Relaxed structures from a DFT study of these cases:
- the H-O pair (interstitial H and interstitial O) in Mo (Im-3m); 108-site supercell
- interstitial H in Mo (Im-3m); 108-site supercell
- interstitial O in Mo (Im-3m); 108-site supercell

They can include metastable forms, forms that only their symmetry keeps from distorting, and reference structures, such as a clean host or a free molecule. Many lattices were held, and may come from another functional. Learned potentials proposed many of the starting structures, and made any amorphous part.

A supercell with interstitial H and interstitial O (1 H, 108 Mo and 1 O atoms), relaxed in r2SCAN:
110
Lattice="0 -9.4647 -9.4647 9.4647 -9.4647 0 -9.4647 -9.4647 0" pbc="T T T"
Mo -3.152 -15.774 -9.459
Mo -0.002 -15.774 -9.457
Mo -3.157 -12.617 -9.46
Mo 0 -12.617 -9.461
Mo -1.574 -23.603 -8.059
Mo 7.926 -17.403 -7.979
Mo 1.595 -23.657 -7.899
Mo -4.732 -20.504 -7.887
Mo -1.579 -20.499 -7.89
Mo 1.575 -20.507 -7.886
Mo 4.724 -20.513 -7.89
Mo -7.848 -17.369 -7.897
Mo -4.72 -17.356 -7.889
Mo 1.567 -17.355 -7.888
Mo 4.691 -17.365 -7.906
Mo -1.578 -17.35 -7.885
Mo -4.723 -14.198 -7.887
Mo -1.579 -14.199 -7.879
Mo 1.564 -14.196 -7.888
Mo 4.704 -14.179 -7.905
Mo -1.576 -11.051 -7.885
Mo 1.582 -11.044 -7.889
Mo -3.188 -22.034 -6.31
Mo 0.026 -22.038 -6.31
Mo -6.295 -18.934 -6.31
Mo -3.149 -18.924 -6.31
Mo -0.007 -18.926 -6.31
Mo 3.138 -18.935 -6.31
H 7.106 -17.302 -6.31
Mo -9.239 -15.826 -6.31
Mo -6.249 -15.778 -6.31
Mo -3.142 -15.776 -6.31
Mo -0.018 -15.774 -6.31
Mo 3.083 -15.775 -6.31
Mo 6.051 -15.763 -6.31
O 7.885 -15.056 -6.31
Mo -6.299 -12.622 -6.31
Mo -3.154 -12.628 -6.31
Mo -0.005 -12.626 -6.31
Mo 3.138 -12.619 -6.31
Mo -3.183 -9.518 -6.31
Mo 0.02 -9.485 -6.31
Mo -1.579 -20.499 -4.73
Mo 1.575 -20.507 -4.734
Mo -4.72 -17.356 -4.731
Mo 1.567 -17.355 -4.732
Mo 4.691 -17.365 -4.714
Mo -1.578 -17.35 -4.735
Mo -7.87 -14.192 -4.721
Mo -4.723 -14.198 -4.733
Mo -1.579 -14.199 -4.741
Mo 1.564 -14.196 -4.732
Mo 4.704 -14.179 -4.715
Mo -1.576 -11.051 -4.735
Mo -4.741 -11.048 -4.73
Mo 1.582 -11.044 -4.73
Mo 4.733 -11.04 -4.733
Mo 1.617 -7.904 -4.722
Mo 7.891 -14.138 -4.56
Mo -1.539 -7.938 -4.641
Mo 0 -18.93 -3.153
Mo -6.301 -15.775 -3.153
Mo -3.152 -15.774 -3.161
Mo -0.002 -15.774 -3.162
Mo 3.146 -15.775 -3.153
Mo -6.311 -12.62 -3.153
Mo -3.157 -12.617 -3.16
Mo 0 -12.617 -3.159
Mo -3.153 -9.468 -3.151
Mo 6.311 -9.465 -3.152
Mo 3.151 -12.617 -3.149
Mo 6.301 -12.603 -3.13
Mo -6.315 -9.475 -3.149
Mo 0.007 -9.47 -3.147
Mo 3.162 -9.473 -3.148
Mo -3.168 -6.311 -3.141
Mo 0.016 -6.313 -3.135
Mo 0.008 -3.139 -3.13
Mo 1.581 -17.352 -1.579
Mo -1.575 -17.349 -1.598
Mo -4.734 -14.195 -1.584
Mo -1.577 -14.195 -1.618
Mo 1.58 -14.195 -1.582
Mo 4.731 -14.195 -1.57
Mo -7.878 -11.037 -1.576
Mo -4.738 -11.035 -1.581
Mo -1.577 -11.038 -1.585
Mo 1.587 -11.037 -1.578
Mo 4.726 -11.035 -1.574
Mo 7.888 -11.038 -1.57
Mo -4.73 -7.887 -1.576
Mo -1.575 -7.884 -1.557
Mo 1.581 -7.888 -1.575
Mo 4.735 -7.887 -1.579
Mo 1.58 -4.731 -1.573
Mo -1.577 -4.731 -1.537
Mo 0.016 -15.778 -0.02
Mo -6.314 -12.617 -0.005
Mo -3.164 -12.603 -0.025
Mo 0.008 -12.604 -0.025
Mo 3.154 -12.62 -0.002
Mo -9.458 -9.47 -0.008
Mo -6.303 -9.473 -0.007
Mo -3.153 -9.465 -0.003
Mo 0 -9.465 -0.002
Mo 3.15 -9.475 -0.006
Mo 6.312 -9.468 -0.003
Mo -6.301 -6.31 -0.002
Mo 3.146 -6.31 -0.002
Mo 6.297 -6.311 -0.013

A supercell with interstitial H and interstitial O (1 H, 108 Mo and 1 O atoms), relaxed in r2SCAN:
110
Lattice="0 -9.4647 -9.4647 9.4647 -9.4647 0 -9.4647 -9.4647 0" pbc="T T T"
Mo -6.313 -18.933 -9.446
Mo -3.149 -18.933 -9.441
Mo -6.313 -15.771 -9.446
Mo -3.149 -15.771 -9.441
Mo 4.761 -17.352 -8.224
Mo -1.583 -23.657 -7.881
Mo 1.569 -23.656 -7.887
Mo -4.737 -20.506 -7.88
Mo -1.573 -20.509 -7.885
Mo 1.574 -20.507 -7.884
Mo 4.727 -20.526 -7.908
Mo -7.889 -17.352 -7.88
Mo -4.734 -17.352 -7.859
Mo -1.573 -17.352 -7.879
Mo 1.557 -17.352 -7.915
Mo 7.907 -17.352 -7.943
Mo -4.737 -14.198 -7.88
Mo -1.573 -14.195 -7.885
Mo 1.574 -14.197 -7.884
Mo 4.727 -14.178 -7.908
Mo -1.583 -11.047 -7.881
Mo 1.569 -11.048 -7.887
Mo -3.163 -22.056 -6.31
Mo -0.002 -22.08 -6.31
Mo 3.117 -18.963 -6.31
Mo -3.155 -18.926 -6.31
Mo -0.001 -18.929 -6.31
O 4.461 -17.352 -6.31
H 6.998 -17.352 -6.31
Mo -9.454 -15.77 -6.31
Mo -6.315 -15.775 -6.31
Mo -3.155 -15.778 -6.31
Mo -0.001 -15.775 -6.31
Mo 3.117 -15.741 -6.31
Mo 6.315 -15.63 -6.31
Mo -6.313 -12.622 -6.31
Mo -3.163 -12.648 -6.31
Mo -0.002 -12.624 -6.31
Mo 3.152 -12.617 -6.31
Mo -3.149 -9.609 -6.31
Mo 0.01 -9.469 -6.31
Mo 3.15 -9.464 -6.31
Mo -4.734 -17.352 -4.761
Mo -1.573 -20.509 -4.735
Mo 1.574 -20.507 -4.736
Mo -1.573 -17.352 -4.74
Mo 1.557 -17.352 -4.705
Mo -7.895 -14.191 -4.733
Mo -4.737 -14.198 -4.739
Mo -1.573 -14.195 -4.735
Mo 1.574 -14.197 -4.736
Mo 4.727 -14.178 -4.712
Mo 7.882 -14.192 -4.738
Mo -4.738 -11.062 -4.712
Mo -1.583 -11.047 -4.738
Mo 1.569 -11.048 -4.733
Mo 4.728 -11.042 -4.739
Mo -1.558 -7.887 -4.676
Mo 1.576 -7.887 -4.74
Mo 4.761 -17.352 -4.395
Mo -3.149 -18.933 -3.178
Mo 0.002 -18.932 -3.156
Mo -6.313 -15.771 -3.174
Mo -3.149 -15.771 -3.178
Mo 0.002 -15.772 -3.156
Mo -6.315 -12.621 -3.154
Mo -3.153 -12.623 -3.155
Mo 3.15 -12.618 -3.154
Mo 6.312 -12.616 -3.155
Mo 3.152 -9.468 -3.174
Mo 3.149 -15.762 -3.12
Mo 0 -12.622 -3.148
Mo -6.315 -9.477 -3.12
Mo -3.139 -9.483 -3.104
Mo 0.006 -9.471 -3.149
Mo -3.139 -6.292 -3.104
Mo 0.006 -6.304 -3.149
Mo 0 -3.153 -3.148
Mo 4.737 -7.887 -1.693
Mo -1.568 -17.352 -1.602
Mo 1.575 -17.352 -1.559
Mo -4.734 -14.191 -1.597
Mo -1.568 -14.189 -1.583
Mo 1.573 -14.189 -1.574
Mo 4.73 -14.191 -1.558
Mo -7.892 -11.05 -1.574
Mo 1.573 -11.05 -1.581
Mo -4.734 -11.048 -1.558
Mo -1.568 -11.05 -1.571
Mo 4.73 -11.048 -1.597
Mo 7.897 -11.05 -1.583
Mo -1.568 -7.887 -1.553
Mo 1.575 -7.887 -1.596
Mo -1.568 -4.725 -1.571
Mo 1.573 -4.724 -1.581
Mo -4.728 -7.887 -1.462
Mo -3.139 -15.757 -0.051
Mo 6.326 -9.483 -0.051
Mo 0.006 -15.769 -0.006
Mo -3.153 -12.616 0.001
Mo 0 -12.618 -0.007
Mo 3.15 -12.621 -0.001
Mo -9.458 -9.471 -0.006
Mo 0.002 -9.467 0.001
Mo 3.149 -9.477 -0.035
Mo 0.002 -6.307 0.001
Mo 3.149 -6.297 -0.035
Mo -3.153 -3.158 0.001
Mo 0 -3.157 -0.007
Mo 3.15 -3.153 -0.001

A supercell with interstitial H and interstitial O (1 H, 108 Mo and 1 O atoms), relaxed in r2SCAN:
110
Lattice="0 -9.4647 -9.4647 9.4647 -9.4647 0 -9.4647 -9.4647 0" pbc="T T T"
Mo -6.312 -15.774 -9.451
Mo -3.151 -15.774 -9.451
Mo 0.002 -15.774 -9.464
Mo -6.314 -18.931 -9.448
Mo -3.15 -18.93 -9.448
Mo 4.72 -17.418 -8.166
Mo 1.576 -23.656 -7.889
Mo -1.562 -23.637 -7.897
Mo -4.735 -20.497 -7.883
Mo -1.57 -20.501 -7.886
Mo 1.58 -20.503 -7.881
Mo 4.723 -20.528 -7.898
Mo 1.575 -17.357 -7.897
Mo 7.909 -17.356 -7.94
Mo -7.889 -17.349 -7.882
Mo -4.732 -17.349 -7.867
Mo -1.575 -17.348 -7.882
Mo -4.733 -14.203 -7.883
Mo -1.574 -14.197 -7.887
Mo 1.569 -14.19 -7.889
Mo 4.727 -14.143 -7.92
Mo -1.578 -11.052 -7.886
Mo 1.571 -11.044 -7.887
Mo 0.014 -25.222 -6.31
Mo 0.005 -22.073 -6.31
Mo -3.154 -22.039 -6.31
Mo 3.121 -18.982 -6.31
Mo -3.153 -18.917 -6.31
Mo -0.004 -18.922 -6.31
H 7.009 -17.349 -6.31
O 4.769 -16.857 -6.31
Mo -6.311 -15.775 -6.31
Mo -3.155 -15.779 -6.31
Mo -0.007 -15.774 -6.31
Mo 3.083 -15.721 -6.31
Mo 6.359 -15.576 -6.31
Mo -3.161 -12.652 -6.31
Mo -6.306 -12.631 -6.31
Mo -0.003 -12.623 -6.31
Mo 3.15 -12.606 -6.31
Mo -3.145 -9.622 -6.31
Mo 0.015 -9.471 -6.31
Mo 3.15 -9.459 -6.31
Mo -4.732 -17.349 -4.753
Mo -1.57 -20.501 -4.733
Mo 1.58 -20.503 -4.738
Mo 1.575 -17.357 -4.723
Mo -1.575 -17.348 -4.738
Mo -7.889 -14.191 -4.731
Mo -4.733 -14.203 -4.737
Mo -1.574 -14.197 -4.732
Mo 1.569 -14.19 -4.73
Mo 7.903 -14.173 -4.722
Mo 4.727 -14.143 -4.699
Mo -4.741 -11.064 -4.721
Mo -1.578 -11.052 -4.734
Mo 1.571 -11.044 -4.733
Mo 4.73 -11.032 -4.737
Mo -1.556 -7.892 -4.68
Mo 1.576 -7.884 -4.738
Mo 4.72 -17.418 -4.454
Mo -3.15 -18.93 -3.171
Mo 0.003 -18.929 -3.155
Mo -6.312 -15.774 -3.168
Mo -3.151 -15.774 -3.168
Mo 0.002 -15.774 -3.156
Mo -3.153 -12.627 -3.151
Mo 3.151 -12.616 -3.153
Mo 6.313 -12.611 -3.154
Mo 0.003 -9.469 -3.152
Mo 3.151 -9.467 -3.171
Mo 3.146 -15.771 -3.132
Mo -9.461 -12.611 -3.147
Mo -6.314 -12.625 -3.15
Mo 0.001 -12.618 -3.149
Mo -6.321 -9.486 -3.11
Mo -3.145 -9.49 -3.112
Mo -3.146 -6.299 -3.136
Mo 0.007 -6.306 -3.149
Mo 4.734 -7.891 -1.665
Mo -1.572 -17.351 -1.593
Mo 1.574 -17.353 -1.566
Mo -4.734 -14.196 -1.594
Mo -1.573 -14.197 -1.58
Mo 1.574 -14.195 -1.576
Mo 4.731 -14.196 -1.561
Mo -7.895 -11.055 -1.573
Mo -1.57 -11.051 -1.573
Mo 1.57 -11.055 -1.582
Mo 7.894 -11.051 -1.582
Mo -4.734 -11.05 -1.56
Mo 4.731 -11.05 -1.595
Mo -1.572 -7.887 -1.562
Mo 1.574 -7.888 -1.589
Mo -1.573 -4.732 -1.575
Mo 1.574 -4.73 -1.579
Mo -4.731 -7.891 -1.49
Mo -3.146 -15.764 -0.019
Mo 0.007 -15.771 -0.006
Mo -3.152 -12.611 -0.001
Mo 0.004 -12.611 -0.008
Mo 3.151 -12.625 -0.005
Mo -9.462 -9.469 -0.003
Mo 0.003 -9.464 0
Mo 3.143 -9.486 -0.045
Mo 6.319 -9.49 -0.043
Mo 3.146 -6.306 -0.023
Mo -3.153 -3.162 -0.004
Mo 0.001 -3.153 -0.006
Mo 3.151 -3.151 -0.002

A supercell with interstitial H and interstitial O (1 H, 108 Mo and 1 O atoms), relaxed in r2SCAN:
110
Lattice="0 -9.4647 -9.4647 9.4647 -9.4647 0 -9.4647 -9.4647 0" pbc="T T T"
Mo -3.165 -22.091 -9.461
Mo -0.002 -22.087 -9.457
Mo 3.158 -22.092 -9.463
Mo -3.16 -18.932 -9.455
Mo 3.159 -18.932 -9.457
Mo -6.314 -15.781 -9.457
Mo -3.161 -15.772 -9.46
Mo 0 -15.77 -9.454
Mo 3.163 -15.765 -9.459
Mo 6.317 -15.78 -9.459
Mo 3.144 -12.612 -9.455
Mo -0.001 -18.93 -9.431
Mo 7.927 -17.343 -7.98
Mo -1.573 -23.667 -7.892
Mo 1.571 -23.657 -7.888
Mo -4.745 -20.502 -7.887
Mo -1.584 -20.511 -7.886
Mo 1.575 -20.51 -7.887
Mo 4.721 -20.518 -7.891
Mo -4.728 -17.359 -7.887
Mo -1.581 -17.353 -7.883
Mo 4.728 -17.358 -7.899
Mo -7.842 -17.308 -7.886
Mo 1.581 -17.349 -7.885
Mo -4.737 -14.202 -7.888
Mo -1.582 -14.202 -7.887
Mo 1.572 -14.193 -7.886
Mo 4.726 -14.191 -7.89
Mo -1.628 -11.097 -7.887
Mo 1.574 -11.053 -7.892
O -0.158 -9.646 -7.884
Mo -0.004 -22.085 -6.317
Mo -3.161 -18.931 -6.318
Mo -0.003 -18.93 -6.338
Mo 3.153 -18.932 -6.317
H 7.167 -17.373 -6.314
Mo -9.445 -15.76 -6.296
Mo -6.314 -15.781 -6.319
Mo -3.162 -15.773 -6.312
Mo -0.002 -15.77 -6.317
Mo 3.157 -15.768 -6.314
Mo 6.292 -15.738 -6.317
Mo -6.308 -12.629 -6.311
Mo -3.163 -12.632 -6.311
Mo -0.005 -12.637 -6.284
Mo 3.144 -12.61 -6.318
Mo 6.299 -12.622 -6.313
Mo -3.202 -9.523 -6.286
Mo 3.155 -9.458 -6.297
Mo 0.041 -9.44 -5.959
Mo -1.584 -20.512 -4.754
Mo 1.579 -20.511 -4.755
Mo -1.582 -17.348 -4.758
Mo 1.583 -17.346 -4.758
Mo -4.73 -17.351 -4.733
Mo 4.724 -17.351 -4.723
Mo -7.885 -14.196 -4.73
Mo -4.735 -14.201 -4.726
Mo -1.583 -14.2 -4.732
Mo 1.579 -14.194 -4.735
Mo 4.725 -14.193 -4.727
Mo 7.884 -14.197 -4.731
Mo -4.742 -11.055 -4.728
Mo -1.588 -11.057 -4.693
Mo 1.589 -11.048 -4.688
Mo 4.728 -11.045 -4.734
Mo 1.604 -7.868 -4.674
Mo -1.551 -7.874 -4.62
Mo 0.001 -18.927 -3.273
Mo -0.002 -22.087 -3.175
Mo -3.158 -18.931 -3.178
Mo 3.161 -18.93 -3.175
Mo -3.16 -15.767 -3.161
Mo 0.002 -15.766 -3.179
Mo 3.167 -15.762 -3.163
Mo -6.305 -12.626 -3.155
Mo 6.303 -12.625 -3.162
Mo -6.297 -15.762 -3.146
Mo 6.304 -15.765 -3.146
Mo -3.162 -12.627 -3.149
Mo -0.002 -12.623 -3.133
Mo 3.161 -12.625 -3.148
Mo -3.16 -9.471 -3.131
Mo 3.164 -9.464 -3.133
Mo 0.01 -6.298 -3.123
Mo 0.01 -9.468 -3.026
Mo -1.585 -17.336 -1.637
Mo 1.598 -17.332 -1.636
Mo -4.735 -14.198 -1.582
Mo -1.581 -14.197 -1.58
Mo 1.582 -14.194 -1.58
Mo 4.73 -14.198 -1.585
Mo -7.871 -11.053 -1.622
Mo 7.876 -11.052 -1.614
Mo -4.735 -11.047 -1.574
Mo -1.584 -11.048 -1.554
Mo 1.583 -11.047 -1.554
Mo 4.73 -11.047 -1.579
Mo -4.729 -7.885 -1.574
Mo 4.737 -7.886 -1.58
Mo -1.582 -4.735 -1.575
Mo 1.582 -4.728 -1.573
Mo -1.578 -7.884 -1.542
Mo 1.587 -7.88 -1.549
Mo 0.031 -18.9 -0.346
Mo 0.012 -15.767 -0.026
Mo -6.31 -9.46 -0.013
Mo 6.295 -9.469 -0.032
Mo -3.159 -3.16 0.001
Mo -0.001 -3.17 -0.026

A supercell with interstitial H and interstitial O (1 H, 108 Mo and 1 O atoms), relaxed in r2SCAN:
110
Lattice="0 -9.4647 -9.4647 9.4647 -9.4647 0 -9.4647 -9.4647 0" pbc="T T T"
Mo -3.154 -18.933 -9.462
Mo -3.154 -15.771 -9.462
Mo -0.004 -18.934 -9.437
Mo 3.16 -18.936 -9.439
Mo -0.004 -15.77 -9.437
Mo 3.16 -15.768 -9.439
Mo -7.869 -17.352 -8.253
Mo 7.915 -17.352 -7.99
Mo -1.57 -23.666 -7.882
Mo 1.577 -23.656 -7.91
Mo -4.743 -20.497 -7.876
Mo -1.587 -20.514 -7.883
Mo 1.575 -20.514 -7.878
Mo 4.733 -20.522 -7.887
Mo -4.73 -17.352 -7.904
Mo -1.585 -17.352 -7.875
Mo 1.577 -17.352 -7.853
Mo 4.729 -17.352 -7.89
Mo -4.743 -14.207 -7.876
Mo -1.587 -14.19 -7.883
Mo 1.575 -14.19 -7.878
Mo 4.733 -14.181 -7.887
Mo -1.57 -11.038 -7.882
Mo 1.577 -11.047 -7.91
Mo 0 -25.205 -6.31
Mo -3.159 -22.076 -6.31
Mo -0.001 -22.085 -6.31
Mo 3.147 -22.089 -6.31
Mo -3.162 -18.923 -6.31
Mo -0.007 -18.932 -6.31
Mo 3.152 -18.935 -6.31
H 7.166 -17.352 -6.31
Mo -6.302 -15.759 -6.31
Mo -3.162 -15.78 -6.31
Mo -0.007 -15.772 -6.31
Mo 3.152 -15.769 -6.31
Mo 6.286 -15.724 -6.31
Mo -3.159 -12.628 -6.31
Mo -0.001 -12.619 -6.31
Mo 3.147 -12.614 -6.31
Mo -3.179 -9.515 -6.31
Mo 0 -9.499 -6.31
Mo 3.163 -9.48 -6.31
O 1.505 -7.887 -6.31
Mo 1.577 -17.352 -4.767
Mo -1.587 -20.514 -4.736
Mo 1.575 -20.514 -4.741
Mo -4.73 -17.352 -4.716
Mo -1.585 -17.352 -4.745
Mo 4.729 -17.352 -4.729
Mo -7.887 -14.192 -4.71
Mo -4.743 -14.207 -4.744
Mo -1.587 -14.19 -4.736
Mo 1.575 -14.19 -4.741
Mo 4.733 -14.181 -4.732
Mo 7.895 -14.201 -4.737
Mo -4.732 -11.058 -4.732
Mo -1.57 -11.038 -4.737
Mo 1.577 -11.047 -4.71
Mo 4.721 -11.032 -4.744
Mo -1.55 -7.887 -4.63
Mo 1.596 -7.887 -4.366
Mo -0.004 -18.934 -3.183
Mo 3.16 -18.936 -3.18
Mo -3.154 -15.771 -3.158
Mo -0.004 -15.77 -3.183
Mo 3.16 -15.768 -3.18
Mo 6.309 -15.767 -3.15
Mo -6.309 -12.621 -3.154
Mo -3.156 -12.621 -3.15
Mo -0.004 -12.621 -3.156
Mo 3.156 -12.619 -3.154
Mo 6.308 -12.618 -3.15
Mo 9.461 -12.618 -3.156
Mo -3.156 -9.472 -3.15
Mo 6.31 -9.468 -3.158
Mo -0.004 -9.482 -3.097
Mo 3.172 -9.479 -3.103
Mo -0.004 -6.292 -3.097
Mo 3.172 -6.296 -3.103
Mo 1.58 -17.352 -1.708
Mo -1.58 -17.352 -1.615
Mo -4.723 -14.188 -1.573
Mo -1.585 -14.189 -1.585
Mo 1.58 -14.189 -1.602
Mo 4.741 -14.188 -1.582
Mo -7.885 -11.05 -1.602
Mo -4.723 -11.051 -1.582
Mo -1.585 -11.05 -1.57
Mo 1.58 -11.05 -1.553
Mo 4.741 -11.051 -1.573
Mo 7.88 -11.05 -1.585
Mo -4.723 -7.887 -1.596
Mo 4.742 -7.887 -1.559
Mo -1.585 -4.724 -1.57
Mo 1.58 -4.724 -1.553
Mo -1.58 -7.887 -1.54
Mo 1.58 -7.887 -1.447
Mo -0.004 -18.947 -0.057
Mo -0.004 -15.757 -0.057
Mo 3.172 -15.76 -0.052
Mo -6.293 -9.479 -0.052
Mo -3.156 -15.767 -0.005
Mo -6.309 -12.619 -0.001
Mo -3.156 -12.618 -0.005
Mo -0.004 -12.618 0.001
Mo 3.156 -12.621 -0.001
Mo 6.308 -12.621 -0.005
Mo 6.309 -9.472 -0.005
Mo -0.004 -3.156 0.001

A supercell with interstitial H and interstitial O (1 H, 108 Mo and 1 O atoms), relaxed in r2SCAN:
110
Lattice="0 -9.4647 -9.4647 9.4647 -9.4647 0 -9.4647 -9.4647 0" pbc="T T T"
Mo -3.154 -15.765 -9.46
O 6.31 -20.296 -8.072
Mo 7.948 -17.335 -7.951
Mo -1.584 -23.662 -7.891
Mo 1.556 -23.67 -7.887
Mo 4.392 -20.55 -7.859
Mo -4.704 -20.503 -7.888
Mo -1.606 -20.503 -7.888
Mo 1.463 -20.509 -7.885
Mo -7.86 -17.348 -7.89
Mo -4.723 -17.346 -7.889
Mo -1.585 -17.346 -7.888
Mo 1.557 -17.348 -7.887
Mo 4.693 -17.336 -7.898
Mo -4.745 -14.197 -7.882
Mo -1.567 -14.196 -7.881
Mo 1.597 -14.204 -7.886
Mo 4.733 -14.192 -7.891
Mo -1.237 -11.078 -7.862
Mo 1.693 -11.044 -7.888
Mo -0.027 -22.087 -6.303
Mo 3.095 -22.107 -6.29
Mo -6.289 -18.925 -6.307
Mo -3.155 -18.924 -6.311
Mo -0.024 -18.925 -6.307
Mo 3.105 -18.923 -6.295
H 7.082 -17.389 -6.325
Mo -9.456 -15.766 -6.308
Mo -6.31 -15.777 -6.308
Mo -3.155 -15.781 -6.317
Mo -0.001 -15.776 -6.309
Mo 3.15 -15.776 -6.309
Mo 6.278 -15.72 -6.316
Mo -3.158 -12.673 -6.261
Mo 0.054 -12.642 -6.291
Mo 3.177 -12.623 -6.304
Mo 6.307 -12.613 -6.307
Mo -3.203 -9.551 -6.296
Mo 0.052 -9.469 -6.295
Mo -1.586 -20.504 -4.729
Mo 1.555 -20.509 -4.725
Mo 4.731 -17.358 -4.729
Mo -4.728 -17.345 -4.73
Mo -1.579 -17.345 -4.732
Mo 1.574 -17.347 -4.726
Mo -7.896 -14.209 -4.719
Mo -4.726 -14.195 -4.737
Mo -1.585 -14.195 -4.737
Mo 1.585 -14.208 -4.721
Mo 4.73 -14.195 -4.721
Mo 7.883 -14.2 -4.722
Mo -4.755 -11.058 -4.725
Mo -1.564 -11.054 -4.726
Mo 1.598 -11.043 -4.724
Mo 4.739 -11.039 -4.728
Mo -1.554 -7.894 -4.684
Mo 1.588 -7.883 -4.724
Mo -3.154 -18.925 -3.163
Mo 0.002 -18.926 -3.159
Mo 3.156 -18.927 -3.156
Mo -3.154 -15.771 -3.16
Mo 0.008 -15.772 -3.16
Mo 3.152 -15.771 -3.157
Mo 6.309 -15.77 -3.153
Mo -6.313 -12.623 -3.151
Mo 0.001 -12.622 -3.153
Mo 3.156 -12.621 -3.151
Mo 6.309 -12.612 -3.152
Mo -3.156 -9.472 -3.16
Mo 3.156 -9.461 -3.157
Mo 3.149 -6.308 -3.157
Mo -0.003 -3.156 -3.151
Mo -3.155 -12.615 -3.148
Mo 0.005 -9.464 -3.148
Mo 0.01 -6.303 -3.149
Mo -1.574 -17.344 -1.595
Mo 1.587 -17.345 -1.585
Mo -4.731 -14.2 -1.584
Mo -1.579 -14.2 -1.586
Mo 1.577 -14.202 -1.584
Mo 4.743 -14.186 -1.568
Mo -7.865 -11.041 -1.582
Mo -4.725 -11.039 -1.579
Mo -1.585 -11.039 -1.58
Mo 1.559 -11.041 -1.58
Mo 4.706 -11.041 -1.592
Mo 7.914 -11.04 -1.593
Mo -4.726 -7.877 -1.583
Mo -1.579 -7.878 -1.577
Mo 1.574 -7.881 -1.58
Mo 4.733 -7.88 -1.588
Mo -1.587 -4.722 -1.567
Mo 1.583 -4.737 -1.581
Mo 6.31 -9.405 -0.07
Mo -3.155 -15.765 -0.009
Mo 0.008 -15.768 -0.014
Mo 3.158 -15.773 -0.004
Mo -6.289 -12.622 -0.005
Mo -3.155 -12.616 -0.003
Mo -0.022 -12.622 -0.003
Mo 3.107 -12.637 -0.011
Mo 6.307 -12.621 -0.009
Mo -9.423 -9.458 -0.019
Mo -6.287 -9.458 -0.006
Mo -3.153 -9.459 -0.004
Mo -0.02 -9.459 -0.003
Mo 3.122 -9.456 -0.01
Mo 0 -6.308 -0.002
Mo 3.155 -6.306 -0.003
Mo 0.046 -3.171 -0.009

A supercell with interstitial H and interstitial O (1 H, 108 Mo and 1 O atoms), relaxed in r2SCAN:
110
Lattice="0 -9.4647 -9.4647 9.4647 -9.4647 0 -9.4647 -9.4647 0" pbc="T T T"
Mo 3.156 -25.229 -9.463
Mo 0.051 -24.899 -9.45
Mo 0.002 -21.97 -9.463
Mo -6.308 -18.939 -9.463
Mo -0.001 -18.901 -9.463
Mo -0.001 -15.803 -9.463
Mo 0.002 -12.734 -9.463
Mo 0.051 -9.804 -9.45
Mo -1.582 -23.617 -7.879
Mo 1.597 -23.606 -7.87
Mo -4.732 -20.506 -7.885
Mo -1.582 -20.485 -7.883
Mo 1.582 -20.483 -7.88
Mo 4.727 -20.514 -7.888
Mo -4.727 -17.352 -7.893
Mo -1.581 -17.352 -7.885
Mo 1.58 -17.352 -7.883
Mo 4.727 -17.352 -7.903
Mo 7.918 -17.352 -7.949
Mo -4.732 -14.198 -7.885
Mo -1.582 -14.219 -7.883
Mo 1.582 -14.221 -7.88
Mo 4.727 -14.19 -7.888
Mo -1.582 -11.086 -7.879
Mo 1.597 -11.097 -7.87
Mo -7.84 -17.352 -7.844
H 7.072 -17.352 -6.354
Mo 0.014 -25.217 -6.307
Mo -0.002 -22.061 -6.303
Mo -6.315 -18.921 -6.316
Mo -3.162 -18.925 -6.306
Mo -0.004 -18.921 -6.304
Mo 3.155 -18.925 -6.301
Mo -6.315 -15.783 -6.316
Mo -3.162 -15.779 -6.306
Mo -0.004 -15.782 -6.304
Mo 3.155 -15.778 -6.301
Mo 6.283 -15.711 -6.315
Mo -6.302 -12.615 -6.298
Mo -3.161 -12.633 -6.302
Mo -0.002 -12.642 -6.303
Mo 3.163 -12.624 -6.298
Mo 6.303 -12.606 -6.302
Mo -3.182 -9.528 -6.315
Mo 0.014 -9.487 -6.307
Mo -1.581 -20.505 -4.734
Mo 1.578 -20.505 -4.73
Mo -4.733 -17.352 -4.737
Mo -1.58 -17.352 -4.737
Mo 1.57 -17.352 -4.732
Mo 4.72 -17.352 -4.722
Mo -7.885 -14.198 -4.731
Mo -4.735 -14.193 -4.734
Mo -1.581 -14.198 -4.734
Mo 1.578 -14.199 -4.73
Mo 4.722 -14.183 -4.728
Mo 7.885 -14.193 -4.73
Mo -4.743 -11.056 -4.728
Mo -1.58 -11.046 -4.73
Mo 1.579 -11.041 -4.731
Mo 4.729 -11.046 -4.734
Mo -1.54 -7.887 -4.682
Mo 1.58 -7.887 -4.728
Mo 0.002 -18.951 -3.165
Mo -6.306 -15.777 -3.161
Mo -3.16 -15.774 -3.162
Mo 0.002 -15.753 -3.165
Mo 6.299 -15.774 -3.16
Mo -6.305 -12.625 -3.159
Mo -3.161 -12.618 -3.16
Mo -0.002 -12.6 -3.158
Mo 3.16 -12.615 -3.159
Mo 6.304 -12.621 -3.16
Mo -3.166 -9.465 -3.16
Mo 0.003 -9.46 -3.151
Mo 3.159 -9.462 -3.161
Mo 6.304 -9.465 -3.162
Mo 0.003 -6.314 -3.151
Mo -0.002 -3.175 -3.158
Mo 3.144 -18.919 -3.146
Mo 3.144 -15.785 -3.146
Mo -1.64 -17.352 -1.635
Mo 1.592 -17.352 -1.597
Mo -4.735 -14.196 -1.581
Mo -1.586 -14.163 -1.59
Mo 4.731 -14.197 -1.58
Mo 1.597 -14.145 -1.59
Mo -7.867 -11.094 -1.59
Mo 7.879 -11.076 -1.59
Mo -4.733 -11.042 -1.58
Mo -1.583 -11.021 -1.581
Mo 1.582 -11.019 -1.581
Mo 4.729 -11.043 -1.581
Mo -4.736 -7.887 -1.568
Mo -1.58 -7.887 -1.572
Mo 1.578 -7.887 -1.578
Mo 4.727 -7.887 -1.585
Mo -1.583 -4.753 -1.581
Mo 1.582 -4.755 -1.581
O -0.255 -17.352 -0.123
Mo -3.176 -15.74 -0.006
Mo -3.159 -12.597 -0.001
Mo 3.161 -12.599 -0.001
Mo -3.159 -9.457 -0.001
Mo 3.157 -9.458 0.001
Mo 6.288 -9.499 -0.006
Mo -3.159 -6.318 -0.001
Mo 3.157 -6.316 0.001
Mo -3.159 -3.177 -0.001
Mo 3.161 -3.176 -0.001
